Computed values

Formula & Case & Functional & Remark & Result \\
\hline
α-cristobalite SiO2(101) with 4.9 single silanols per nm² & reaction O-SiH3* + HCOOH → O-SiH2(O2CH)* + H2 (co-reactant's ligand exchange; following O-H* + SiH3(NiPr2) → O-SiH3* + HNiPr2; the grafted Si is bonded to one O of the surface), 1.63 nm² cell & HSE06-D3(BJ)//r²SCAN+rVV10 & - & lowest unoccupied energy level of the product slab with respect to vacuum, without any gaseous by-product -1.28 eV \\
Ge(111) with a monolayer of H (one on each outermost Ge atom) & etch step (*Ge)3Ge(OH) + H2O(g) + NH3(g) → (*Ge)2Ge(OH)2 + *GeH + NH3(g) (H2O breaking the Ge-Ge back bond, with NH3 as the proton's relay), periodic slab with a lateral area of 1.25 nm² & r²SCAN+rVV10 & its k-points omit Γ, so the gap may be too wide & vacuum-aligned lowest unoccupied level of the product slab, free of gaseous products -3.31 eV \\